the reaction CH3C(O)NCH2* + O* → CH3C(O)NCH* + OH* on Ru(10-15); harmonic transition-state theory on rev-vdW-DF2 (remark: this method missed its lab check on barriers); log10 of the forward rate constant in site⁻¹ s⁻¹ at 200 °C and unit coverages -1.9; log10 of the forward rate constant in site⁻¹ s⁻¹ at 300 °C and unit coverages 0.6; log10 of the forward rate constant in site⁻¹ s⁻¹ at 400 °C and unit coverages 2.3; log10 of the reverse rate coefficient in s⁻¹ per surface site at 300 °C, for unit coverages of the reacting species 3.8
ligand detachment step Mo(CH3C(O)CHC(CH2)O)(CH3COCHCOCH3)* → Mo(CH3COCHCOCH3)* + CH3C(O)CHC(CH2)O* on Mo(321), acac: acetylacetonate; harmonic transition-state theory on r²SCAN+rVV10//rev-vdW-DF2 (remark: the same calculation in rev-vdW-DF2 missed its lab check on barriers; the barrier may be too low, as DFT didn't follow the whole path); log10 k_fwd (s⁻¹) at 200 °C -4.6; log10 k_fwd (s⁻¹) at 300 °C -1.4; log10 k_fwd (s⁻¹) at 400 °C 0.9; log10 of the reverse rate coefficient in s⁻¹ per surface site at 300 °C, for unit coverages of the reacting species -8.4